Calculated properties

According to r2SCAN shifted to the HSE06 gap + SOC, KRhTe$_2$ (space group R-3m) has a refractive index n (λ → ∞) of 3.55, a clamped-ion dielectric permittivity ε(∞) of 12.6, a n(589 nm) of 3.99, an optical birefringence (λ → ∞) of 0.848, a birefringence at a wavelength of 589 nm of 1.472 and an absorption threshold for vertical transitions at α = 1 μm⁻¹ of 1.23 eV.

According to r2SCAN shifted to the HSE06 gap, TlUO$_3$F (space group P2$_1$/m) has a refractive index n (λ → ∞) of 2.07, a clamped-ion dielectric permittivity ε(∞) of 4.29, a n(589 nm) of 2.14, an optical birefringence (λ → ∞) of 0.152, a birefringence at a wavelength of 589 nm of 0.136 and an Abbe number of 20.

At the r2SCAN+rVV10 shifted to the HSE06 gap level, La3AgGeSe7 (space group P63) shows a refractive index n (λ → ∞) of 2.77, a clamped-ion dielectric permittivity ε(∞) of 7.67, a n(589 nm) of 3.04, an optical birefringence (λ → ∞) of 0.029, a birefringence at a wavelength of 589 nm of 0.039 and an absorption threshold for vertical transitions at α = 1 μm⁻¹ of 2.62 eV.

At the r2SCAN shifted to the HSE06 gap level, K$_3$Bi$_2$(AsO$_4$)$_3$ (space group C2/c) shows a refractive index n (λ → ∞) of 1.85, a clamped-ion dielectric permittivity ε(∞) of 3.44, a n(589 nm) of 1.89, an optical birefringence (λ → ∞) of 0.020, a birefringence at a wavelength of 589 nm of 0.019 and an Abbe number of 32.

At the r2SCAN+rVV10 shifted to the HSE06 gap level, In$_4$SnSe$_7$ (space group Pc) shows a refractive index n (λ → ∞) of 2.59, a clamped-ion dielectric permittivity ε(∞) of 6.72, a n(589 nm) of 2.89, an optical birefringence (λ → ∞) of 0.079, a birefringence at a wavelength of 589 nm of 0.105 and an absorption threshold for vertical transitions at α = 1 μm⁻¹ of 2.27 eV.

According to r2SCAN shifted to the HSE06 gap, BaAgScS$_3$ (space group P2$_1$/m) has a refractive index n (λ → ∞) of 2.49, a clamped-ion dielectric permittivity ε(∞) of 6.19, a n(589 nm) of 2.70, an optical birefringence (λ → ∞) of 0.077, a birefringence at a wavelength of 589 nm of 0.126 and an absorption threshold for vertical transitions at α = 1 μm⁻¹ of 2.49 eV.

According to r2SCAN shifted to the HSE06 gap, BaSrYBiO$_6$ (space group P222) has a refractive index n (λ → ∞) of 1.99, a clamped-ion dielectric permittivity ε(∞) of 3.96, a n(589 nm) of 2.04, an optical birefringence (λ → ∞) of 0.005, a birefringence at a wavelength of 589 nm of 0.005 and an Abbe number of 26.

According to r2SCAN shifted to the HSE06 gap, BaAl$_2$P$_2$ (space group P2$_1$/c) has a refractive index n (λ → ∞) of 3.08, a clamped-ion dielectric permittivity ε(∞) of 9.46, a n(589 nm) of 3.78, an optical birefringence (λ → ∞) of 0.135, a birefringence at a wavelength of 589 nm of 0.362 and an absorption threshold for vertical transitions at α = 1 μm⁻¹ of 1.74 eV.

According to r2SCAN shifted to the HSE06 gap, SrEuF4 (space group P4/mmm) has a refractive index n (λ → ∞) of 1.54, a clamped-ion dielectric permittivity ε(∞) of 2.36, a n(589 nm) of 1.56, an optical birefringence (λ → ∞) of 0.008, a birefringence at a wavelength of 589 nm of 0.012 and an absorption threshold for vertical transitions at α = 1 μm⁻¹ of 3.60 eV.

According to r2SCAN+rVV10 shifted to the HSE06 gap, K3AuO (space group Pm-3m) has a refractive index n (λ → ∞) of 2.05, a clamped-ion dielectric permittivity ε(∞) of 4.19, a n(589 nm) of 2.16, an absorption threshold for vertical transitions at α = 1 μm⁻¹ of 1.52 eV, a computed onset energy in excess of the band gap E$_g$ of 0.07 eV and an absorption threshold for vertical transitions at α = 10 μm⁻¹ of 2.37 eV.

According to r2SCAN shifted to the HSE06 gap + SOC, CuAlAt$_4$ (space group I-4) has a refractive index n (λ → ∞) of 2.36, a clamped-ion dielectric permittivity ε(∞) of 5.56, a n(589 nm) of 2.66, an optical birefringence (λ → ∞) of 0.032, a birefringence at a wavelength of 589 nm of 0.066 and an absorption threshold for vertical transitions at α = 1 μm⁻¹ of 2.02 eV.

At the r2SCAN shifted to the HSE06 gap level, Na$_2$PuO$_4$ (space group Pbam) shows a refractive index n (λ → ∞) of 2.15, a clamped-ion dielectric permittivity ε(∞) of 4.63, a n(589 nm) of 2.53, an optical birefringence (λ → ∞) of 0.714, a birefringence at a wavelength of 589 nm of 1.488 and an absorption threshold for vertical transitions at α = 1 μm⁻¹ of 2.54 eV.

According to r2SCAN+U shifted to the HSE06 gap, LaUMoO$_6$ (space group P-31c) has a refractive index n (λ → ∞) of 2.24, a clamped-ion dielectric permittivity ε(∞) of 5.01, a n(589 nm) of 2.27, an optical birefringence (λ → ∞) of 0.262, a birefringence at a wavelength of 589 nm of 0.196 and an absorption threshold for vertical transitions at α = 1 μm⁻¹ of 1.67 eV.

According to r2SCAN+rVV10 shifted to the HSE06 gap, CH$_5$ClN$_6$ (space group P2$_1$/c) has a refractive index n (λ → ∞) of 1.68, a clamped-ion dielectric permittivity ε(∞) of 2.83, a n(589 nm) of 1.70, an optical birefringence (λ → ∞) of 0.122, a birefringence at a wavelength of 589 nm of 0.126 and an Abbe number of 44.

According to r2SCAN+rVV10 shifted to the HSE06 gap, TlYGeBr6 (space group P312) has a refractive index n (λ → ∞) of 2.07, a clamped-ion dielectric permittivity ε(∞) of 4.28, a n(589 nm) of 2.16, an optical birefringence (λ → ∞) of 0.031, a birefringence at a wavelength of 589 nm of 0.040 and an Abbe number of 15.

According to r2SCAN shifted to the HSE06 gap, Cd(BF$_4$)F (space group C2/c) has a refractive index n (λ → ∞) of 1.39, a clamped-ion dielectric permittivity ε(∞) of 1.93, a n(589 nm) of 1.39, an optical birefringence (λ → ∞) of 0.026, a birefringence at a wavelength of 589 nm of 0.028 and an Abbe number of 96.